Computed values

crystal & space group & system & theory & remark & result \\
\hline
C1 Si3 & No. 63 & neutral vacant C site, 32-site supercell, μ_C at the C-rich limit & LDA & doubtful: it includes the strain energy of another functional's geometry & formation energy 0.65 eV \\
zinc-blende InSb & F-43m & Ge substituting for In, 1 in 16 & r²SCAN & doubtful & substitution energy 1.13 eV \\
Hf2 Mg3 N6 Ti1 & - & (100) surface slab, ~13 Å thick, indexed on the ordered crystal's axes & HISS & - & ionization potential 4.80 eV \\
Cu2 V1 & No. 191 & (10-10) surface plane, 7.2-Å-thick slab & HSE & - & work function 4.98 eV \\
ordered Hf0.5Ti0.5Si2 & No. 51 & - & LDA & - & density of states within about 0.4 eV of the Fermi level 0.285 states/eV per atom \\
Ca1 Mg3 Mo4 O16 & No. 5 & - & r²SCAN & - & energy of mixing from MgMoO4 and CaMoO4 in the P2/c structure 28.45 meV/atom \\
Hg1 Na1 P1 S4 & No. 82 & (100) surface plane, 12.7-Å-thick slab & r²SCAN & doubtful: the cells may differ in a second way, such as a distortion that only some of them made, so their differences needn't come from the stated change & ionization potential 5.90 eV \\
Al2 Ge4 Sr3 & No. 12 & Hg substitutional on Al, on 1 of 6 sublattice sites & optB88-vdW & doubtful: it includes the strain energy of another functional's geometry & substitution energy 0.68 eV \\
ordered Cd0.75Hg0.25S & No. 221 & - & r2SCAN+rVV10 & - & density of states within about 0.4 eV of the Fermi level 0.124 states/eV per atom \\
Pd1 Ti2 & - & (101) surface slab, ~12 Å thick, outermost Ti replaced by Hf & HSE & - & computed band gap 0.00 eV \\
Cu1 Rh3 & No. 139 & (100) surface plane, 3.7-Å-thick slab & HSE & doubtful: it includes the strain energy of another functional's geometry & surface energy 2.19 J/m2 \\
Mo1 S3 Ta1 Te1 & No. 44 & neutral Ta on the Mo site, vs. pure elements, 24 atoms/cell & HSE & doubtful: it includes the strain energy of another functional's geometry & formation energy -1.20 eV \\
HfSn3S7Se & R3m & neutral Sn interstitial, 24-atom cell, from the pure elements & mBEEF & doubtful: it includes the strain energy of another functional's geometry & formation energy 0.40 eV \\
Ca2Pd4PAs3 & P-4m2 & neutral Ca interstitial, 40-atom cell & optB88-vdW & - & density of states within about 0.4 eV of the Fermi level 0.381 states/eV per atom \\
Cu2 La2 O5 & No. 55 & W substitutional on La, on 1 of 8 sublattice sites & GGA-PBEsol & - & density of states within about 0.4 eV of the Fermi level 0.207 states/eV per atom \\
Pb4 Se5 Sr1 & No. 71 & - & SCAN+rVV10 & - & computed smallest direct gap 1.148 eV \\
Al1 Ta1 & No. 141 & - & optB88-vdW & - & density of states within about 0.2 eV of the Fermi level 0.576 states/eV per atom; mean Fermi velocity 4.905 10⁵ m/s \\
Hf3SiN & - & (110) film, about 10 Å thick (on the ordered crystal's own axes), with Ti for the outermost Hf & r²SCAN & - & magnetic moment 0.23 μB/atom \\
WMo4Si3 & I4/mcm & (101) surface, 8.7 Å film & GGA-PBEsol & - & surface energy 2.59 J/m2 \\
B4 Re1 U1 & No. 65 & (010) surface plane, 13.9-Å-thick slab & HSE & - & density of states within about 0.2 eV of the Fermi level 0.344 states/eV per atom \\
Be2 S3 Te1 Zn2 & No. 8 & - & GGA-PBEsol & doubtful & mean electronic relative permittivity 6.582; long-wavelength refractive index (mean over directions) 2.566 \\
stannite copper zinc germanium selenide & No. 121 & Si substitutional on Se, on 1 of 16 sublattice sites & N12 & - & computed gap between filled and empty levels 0.000 eV \\
Sc6PtTe2 & P-62m & (10-10) surface, 13.4 Å film & r²SCAN & - & work function 3.34 eV \\
Ag1 P1 Pd5 & No. 123 & Hg substitutional on Ag, on 1 of 4 sublattice sites & GGA-PBEsol & - & density of states within about 0.4 eV of the Fermi level 0.531 states/eV per atom \\